Ga2SbS4 [P4/nnc]
functional: HSE06
HSE06 hole complexity factor: 1.8
hole mass m_h along the lowest-mass direction with the HSE06 hybrid functional: 2.08 m0
maximum effective mass of holes over all directions with the HSE06 hybrid functional: 3.85 m0
HSE06 minimum direct VB1–VB2 splitting near the VBM: 0.00 eV
assured hole Fermi surface complexity factor (HSE06): 1.7
assured hole DOS mass m_dh calculated with the HSE06 hybrid functional: 3.48 m0

Rb4BeP2 [R-3m]
functional: HSE06
HSE06 hole complexity factor: 2.9
hole mass m_h along the lowest-mass direction with the HSE06 hybrid functional: 2.28 m0
maximum effective mass of holes over all directions with the HSE06 hybrid functional: 3.37 m0
HSE06 minimum direct VB1–VB2 splitting near the VBM: 0.18 eV
assured hole Fermi surface complexity factor (HSE06): 2.9
assured hole DOS mass m_dh calculated with the HSE06 hybrid functional: 5.19 m0

AgGaSnS4 [I-4]
functional: HSE06
HSE06 hole complexity factor: 10.9
hole mass m_h along the lowest-mass direction with the HSE06 hybrid functional: 1.82 m0
maximum effective mass of holes over all directions with the HSE06 hybrid functional: 2.39 m0
HSE06 minimum direct VB1–VB2 splitting near the VBM: 0.01 eV
assured hole Fermi surface complexity factor (HSE06): 3.9
assured hole DOS mass m_dh calculated with the HSE06 hybrid functional: 3.73 m0

trigonal YOF
functional: HSE06
HSE06 hole complexity factor: 5.4
hole mass m_h along the lowest-mass direction with the HSE06 hybrid functional: 1.84 m0
HSE06 minimum direct VB1–VB2 splitting near the VBM: 0.40 eV
assured hole Fermi surface complexity factor (HSE06): 5.4
assured hole DOS mass m_dh calculated with the HSE06 hybrid functional: 8.44 m0

BaTe3O7 [P21/c]
functional: HSE06
HSE06 hole complexity factor: 1.2
hole mass m_h along the lowest-mass direction with the HSE06 hybrid functional: 11.39 m0
maximum effective mass of holes over all directions with the HSE06 hybrid functional: 23.34 m0
HSE06 minimum direct VB1–VB2 splitting near the VBM: 0.00 eV
assured hole Fermi surface complexity factor (HSE06): 1.2
assured hole DOS mass m_dh calculated with the HSE06 hybrid functional: 10.25 m0

InZnON [Pca2_1]
functional: HSE06
HSE06 hole complexity factor: 1.9
hole mass m_h along the lowest-mass direction with the HSE06 hybrid functional: 1.24 m0
maximum effective mass of holes over all directions with the HSE06 hybrid functional: 14.62 m0
HSE06 minimum direct VB1–VB2 splitting near the VBM: 0.02 eV
assured hole Fermi surface complexity factor (HSE06): 1.8
assured hole DOS mass m_dh calculated with the HSE06 hybrid functional: 2.66 m0

In3YS6 [P2_1/m]
functional: HSE06
HSE06 hole complexity factor: 2.5
hole mass m_h along the lowest-mass direction with the HSE06 hybrid functional: 0.90 m0
maximum effective mass of holes over all directions with the HSE06 hybrid functional: 5.77 m0
HSE06 minimum direct VB1–VB2 splitting near the VBM: 0.22 eV
assured hole Fermi surface complexity factor (HSE06): 2.5
assured hole DOS mass m_dh calculated with the HSE06 hybrid functional: 2.58 m0

chalcopyrite CuBS2
functional: HSE06
HSE06 hole complexity factor: 0.9
hole mass m_h along the lowest-mass direction with the HSE06 hybrid functional: 0.70 m0
maximum effective mass of holes over all directions with the HSE06 hybrid functional: 0.94 m0
HSE06 minimum direct VB1–VB2 splitting near the VBM: 0.24 eV
assured hole Fermi surface complexity factor (HSE06): 0.9
assured hole DOS mass m_dh calculated with the HSE06 hybrid functional: 0.80 m0

ZnCa4O5 [I4]
functional: HSE06
HSE06 hole complexity factor: 9.3
hole mass m_h along the lowest-mass direction with the HSE06 hybrid functional: 1.43 m0
maximum effective mass of holes over all directions with the HSE06 hybrid functional: 5.49 m0
HSE06 minimum direct VB1–VB2 splitting near the VBM: 0.00 eV
assured hole Fermi surface complexity factor (HSE06): 3.8
assured hole DOS mass m_dh calculated with the HSE06 hybrid functional: 7.05 m0

TiCa6O8 [Fm-3m]
functional: HSE06
HSE06 hole complexity factor: 1.6
hole mass m_h along the lowest-mass direction with the HSE06 hybrid functional: 3.31 m0
maximum effective mass of holes over all directions with the HSE06 hybrid functional: 3.31 m0
HSE06 minimum direct VB1–VB2 splitting near the VBM: 0.00 eV
assured hole Fermi surface complexity factor (HSE06): 1.6
assured hole DOS mass m_dh calculated with the HSE06 hybrid functional: 4.45 m0

SrIn2O4 [Pnma]
functional: HSE06
HSE06 hole complexity factor: 7.3
hole mass m_h along the lowest-mass direction with the HSE06 hybrid functional: 2.14 m0
maximum effective mass of holes over all directions with the HSE06 hybrid functional: 8.09 m0
HSE06 minimum direct VB1–VB2 splitting near the VBM: 0.00 eV
assured hole Fermi surface complexity factor (HSE06): 6.8
assured hole DOS mass m_dh calculated with the HSE06 hybrid functional: 9.54 m0

WSn3O6 [C2/c]
functional: HSE06
HSE06 hole complexity factor: 2.5
hole mass m_h along the lowest-mass direction with the HSE06 hybrid functional: 3.03 m0
maximum effective mass of holes over all directions with the HSE06 hybrid functional: 13.34 m0
HSE06 minimum direct VB1–VB2 splitting near the VBM: 0.01 eV
assured hole Fermi surface complexity factor (HSE06): 2.4
assured hole DOS mass m_dh calculated with the HSE06 hybrid functional: 6.01 m0

cubic pyrochlore Nb2Ca2O7
functional: HSE06
HSE06 hole complexity factor: 1.8
hole mass m_h along the lowest-mass direction with the HSE06 hybrid functional: 2.83 m0
maximum effective mass of holes over all directions with the HSE06 hybrid functional: 2.83 m0
HSE06 minimum direct VB1–VB2 splitting near the VBM: 0.00 eV
assured hole Fermi surface complexity factor (HSE06): 1.8
assured hole DOS mass m_dh calculated with the HSE06 hybrid functional: 4.20 m0

HfBa2S4 [I4/mmm]
functional: HSE06
HSE06 hole complexity factor: 3.2
hole mass m_h along the lowest-mass direction with the HSE06 hybrid functional: 0.55 m0
maximum effective mass of holes over all directions with the HSE06 hybrid functional: 1.60 m0
HSE06 minimum direct VB1–VB2 splitting near the VBM: 0.02 eV
assured hole Fermi surface complexity factor (HSE06): 3.1
assured hole DOS mass m_dh calculated with the HSE06 hybrid functional: 2.06 m0

BiGa2Te4 [P4/nnc]
functional: HSE06
HSE06 hole complexity factor: 2.4
hole mass m_h along the lowest-mass direction with the HSE06 hybrid functional: 0.47 m0
maximum effective mass of holes over all directions with the HSE06 hybrid functional: 2.36 m0
HSE06 minimum direct VB1–VB2 splitting near the VBM: 0.00 eV
assured hole Fermi surface complexity factor (HSE06): 2.4
assured hole DOS mass m_dh calculated with the HSE06 hybrid functional: 1.14 m0

Cu2Ga2SeS3 [C2]
functional: HSE06
HSE06 hole complexity factor: 1.2
hole mass m_h along the lowest-mass direction with the HSE06 hybrid functional: 0.43 m0
maximum effective mass of holes over all directions with the HSE06 hybrid functional: 1.33 m0
HSE06 minimum direct VB1–VB2 splitting near the VBM: 0.06 eV
assured hole Fermi surface complexity factor (HSE06): 1.2
assured hole DOS mass m_dh calculated with the HSE06 hybrid functional: 0.77 m0

GaSiTe [R-3m]
functional: HSE06
HSE06 hole complexity factor: 1.4
hole mass m_h along the lowest-mass direction with the HSE06 hybrid functional: 0.13 m0
maximum effective mass of holes over all directions with the HSE06 hybrid functional: 0.63 m0
HSE06 minimum direct VB1–VB2 splitting near the VBM: 0.54 eV
assured hole Fermi surface complexity factor (HSE06): 1.4
assured hole DOS mass m_dh calculated with the HSE06 hybrid functional: 0.34 m0

VBa2N3 [Cmce]
functional: HSE06
HSE06 hole complexity factor: 0.9
hole mass m_h along the lowest-mass direction with the HSE06 hybrid functional: 1.22 m0
maximum effective mass of holes over all directions with the HSE06 hybrid functional: 2.04 m0
HSE06 minimum direct VB1–VB2 splitting near the VBM: 0.09 eV
assured hole Fermi surface complexity factor (HSE06): 0.9
assured hole DOS mass m_dh calculated with the HSE06 hybrid functional: 1.56 m0

Cd2OSe [I-42d]
functional: HSE06
HSE06 hole complexity factor: 2.1
hole mass m_h along the lowest-mass direction with the HSE06 hybrid functional: 0.49 m0
maximum effective mass of holes over all directions with the HSE06 hybrid functional: 3.59 m0
HSE06 minimum direct VB1–VB2 splitting near the VBM: 0.27 eV
assured hole Fermi surface complexity factor (HSE06): 2.1
assured hole DOS mass m_dh calculated with the HSE06 hybrid functional: 1.68 m0

BeK4P2 [R-3m]
functional: HSE06
HSE06 hole complexity factor: 6.4
hole mass m_h along the lowest-mass direction with the HSE06 hybrid functional: 3.27 m0
maximum effective mass of holes over all directions with the HSE06 hybrid functional: 21.26 m0
HSE06 minimum direct VB1–VB2 splitting near the VBM: 0.03 eV
assured hole Fermi surface complexity factor (HSE06): 2.3
assured hole DOS mass m_dh calculated with the HSE06 hybrid functional: 9.33 m0

GaS2 [P-1]
functional: HSE06
HSE06 hole complexity factor: 2.3
hole mass m_h along the lowest-mass direction with the HSE06 hybrid functional: 1.76 m0
maximum effective mass of holes over all directions with the HSE06 hybrid functional: 5.61 m0
HSE06 minimum direct VB1–VB2 splitting near the VBM: 1.53 eV
assured hole Fermi surface complexity factor (HSE06): 2.3
assured hole DOS mass m_dh calculated with the HSE06 hybrid functional: 4.08 m0

Sr2Zn2As3 [C2/m]
functional: HSE06
HSE06 hole complexity factor: 4.5
hole mass m_h along the lowest-mass direction with the HSE06 hybrid functional: 0.19 m0
maximum effective mass of holes over all directions with the HSE06 hybrid functional: 5.39 m0
HSE06 minimum direct VB1–VB2 splitting near the VBM: 0.41 eV
assured hole Fermi surface complexity factor (HSE06): 4.5
assured hole DOS mass m_dh calculated with the HSE06 hybrid functional: 1.16 m0

GaAg2BO4 [I-4]
functional: HSE06
HSE06 hole complexity factor: 3.2
hole mass m_h along the lowest-mass direction with the HSE06 hybrid functional: 3.24 m0
maximum effective mass of holes over all directions with the HSE06 hybrid functional: 5.82 m0
HSE06 minimum direct VB1–VB2 splitting near the VBM: 0.15 eV
assured hole Fermi surface complexity factor (HSE06): 3.2
assured hole DOS mass m_dh calculated with the HSE06 hybrid functional: 6.28 m0

hexagonal GaTe [P6_3/mmc]
functional: HSE06
HSE06 hole complexity factor: 1.4
hole mass m_h along the lowest-mass direction with the HSE06 hybrid functional: 0.13 m0
maximum effective mass of holes over all directions with the HSE06 hybrid functional: 0.65 m0
HSE06 minimum direct VB1–VB2 splitting near the VBM: 0.76 eV
assured hole Fermi surface complexity factor (HSE06): 1.4
assured hole DOS mass m_dh calculated with the HSE06 hybrid functional: 0.34 m0